amorphous TiSi2O6, one He atom
functional: PBE0-D3(BJ) on r2SCAN+rVV10 geometries
remark: not checked against measurements; a learned potential made the glass; in some cells counted from a lower form of the glass
median percolation barrier for diffusion through 5 glass cells, each measured from its deepest site: 0.30 eV

amorphous ZrO2, one triplet O2 molecule, at one cell's bottleneck, centred 1.53 Å from the nearest atom of the undisturbed glass, closest contact O to Zr 2.12 Å
functional: r2SCAN on r2SCAN+rVV10 geometries
remark: not checked against measurements; a learned potential made the glass; bonds of the glass change; the search can miss sites where the gas takes an electron or reacts; for the intact gas, which may also react with the glass; the gas reacts beyond the saddle; a lower path may be missing; the gas is partly an ion, which semilocal DFT favours; some of the gas's spin passes to the glass
activation energy for diffusion, from the most stable site to the top of the easiest path through the glass: 3.34 eV

non-crystalline WO3, one H2 molecule, at the bottleneck of one simulation cell, centered 3.05 Å from the nearest atom of the unperturbed glass, shortest guest–host contact H···O 3.07 Å
functional: r2SCAN+rVV10
remark: not checked against measurements; a learned potential made the glass; its cells are open ones, with large voids; a lower path may be missing; a structure isn't fully relaxed; the top is approximate, as no saddle converged
activation energy for diffusion, from the most stable site to the top of the easiest path through the glass: 0.07 eV